Computed values

| Formula | Case | Theory | Remark | Shortest bond length Ta-N [Å] | Longest bond length Ta-N [Å] | Bond length Ta-O (to the adsorbate) [Å] |
|---|---|---|---|---|---|---|
| bare θ-TaN(0001), ending in Ta | surface Ta atom (bonded to 3 N, and to O of the adsorbate; level with the adsorbate-free surface's top heavy atom; one of 3 alike) beside reacted iPrOH (split into C3H7O (on Ta) and H (on Ta)), surface coverage 1.12 nm⁻² | r2SCAN+rVV10 | the surface is metastable, as it has a lower form; other products may be lower | 2.22 | 2.25 | 2.17 |